First-principles data

[r²SCAN] W on Ga's site with added H near the interface of amorphous Al2O3 on β-Ga2O3(-201), 2.3 Å into the β-Ga2O3 from interface 1 (remark: one site in one model; a metastable level in HSE06; the passivant doesn't stay bonded at the defect; its depth differs with its charge; not checked against measurements): ε(+1/0) above the β-Ga2O3 valence band maximum = 2.92 eV
[HSE06] O vacancy near the amorphous SiO2/β-Ga2O3(-201) interface, 1.2 Å into the β-Ga2O3 from interface 2, at a site bonded to 3 Ga + 1 Si (remark: one site in one model; a metastable level; not converged with the cell's size; this method missed its lab check): ε(+2/+1) above the β-Ga2O3 valence band maximum = 3.87 eV, transition level below conduction band of β-Ga2O3 (+2/+1) = 0.32 eV, +2/+1 CTL referenced to the VBM of amorphous SiO2 = 4.24 eV, depth of the (+2/+1) defect level below the conduction band edge of amorphous SiO2 = 3.23 eV